With r2SCAN, we obtain for orthorhombic Sc4SnCSb (space group No. 63) a V/N of 21 Å³/atom.
Calculations on monoclinic cesium lead sulfide Cs5Pb2S4 (space group No. 12) with r2SCAN+rVV10 yield a Bader partial charge averaged over Cs sites of 0.76 e, a Bader partial charge averaged over Pb sites of 0.52 e and a Bader partial charge averaged over S sites of -1.21 e.